Simulation summary

crystal & symmetry & functional & remark & result & measured \\
\hline
ordered InSe$_{0.5}$S$_{0.5}$ & P$\bar{3}$m1, #164 & PBE+D3(BJ) & doubtful & density 5.071 g/cm³; lattice constant c 16.45 Å & - \\
NW & P6$_3$/mmc, #194 & PBEsol & - & density 16.48 g/cm³; mean distance to the nearest neighbour 2.177 Å; lattice constant a 2.826 Å; lattice constant c 5.764 Å; mean distance from the W site to its 6 nearest neighbours 2.177 Å & NW (hexagonal, P-6m2): density = 15940 kg/m³ \\
NiRu$_2$ & P$\bar{3}$m1, #164 & PBEsol & - & density 11.50 g/cm³; mean distance to the nearest neighbour 2.590 Å; lattice constant a 2.628 Å; lattice constant c 6.299 Å; mean distance from the Ru site to its 3 nearest neighbours 2.590 Å & - \\
O$_8$SiTi$_2$W & Pm, #6 & r2SCAN & - & density 6.045 g/cm³; mean distance to the nearest neighbour 1.860 Å; lattice constant a 4.588 Å; lattice constant b 2.830 Å; lattice constant c 9.216 Å; β of the conventional cell 90.53 ° & - \\
HfMoS$_4$ & Cmmm, #65 & r2SCAN & - & density 5.399 g/cm³; mean distance to the nearest neighbour 2.429 Å; lattice constant a 8.423 Å; lattice constant b 8.491 Å; lattice constant c 3.463 Å; mean distance from the Hf site to its 6 nearest neighbours 2.505 Å & - \\
Ba$_2$InNbO$_6$ & P4/mmm, #123 & PBEsol & - & density 6.747 g/cm³; mean distance to the nearest neighbour 2.174 Å; lattice constant a 4.121 Å; lattice constant c 8.383 Å; mean distance from the Nb site to its 2 nearest neighbours 1.926 Å & - \\
B$_2$NP & R3m, #160 & PBEsol & - & density 3.175 g/cm³; mean distance to the nearest neighbour 1.684 Å; lattice constant a 2.893 Å; lattice constant c 14.42 Å & - \\
NaS$_3$SeTeY$_3$ & P$\bar{6}$, #174 & PBEsol & - & density 2.926 g/cm³; mean distance to the nearest neighbour 2.618 Å; lattice constant a 9.540 Å; lattice constant c 4.266 Å; mean distance from the Na site to its 3 nearest neighbours 2.592 Å & - \\